a free-standing (-111) film of 6 cation layers cut from monoclinic (P21/c) Hf0.5Zr0.5O2, Hf and Zr in alternate planes, bare, doped with 1 La for Hf and 1 interstitial H per 44 Å² cell, dopants in the outermost cation layer | r2SCAN+rVV10 (remark: not checked against measurements) | avg. effective CN of La 5.9 | average bond length d_avg at the La site 2.387 Å | average Bader charge on the lanthanum atoms 2.16 e | d_min(La–H) 3.38 Å | bond-vector change averaged over bonds far from the dopants 0.01 Å